{"formula": "olivine-type Mg2S4Si", "case": "Si-on-S antisite, site 8d at 0.17 0.52 0.25, in the growth that favours it most", "xc": "r²SCAN with HSE06 band edges", "remark": "further charges may be stable", "formation energy (charge -2, Fermi level at VBM) [eV]": 9.58}
{"formula": "tetragonal barium titanate", "sg": "P4mm", "case": "substitutional B on the O site, site 2c at 0.5 0 0.52, in the growth that favours it most", "xc": "r²SCAN with HSE06 band edges", "remark": "further charges may be stable; By its imaginary polar vibration the perfect crystal would distort at 0 K, and these numbers are for the undistorted form", "formation energy (charge +3, Fermi level at VBM) [eV]": -4.88}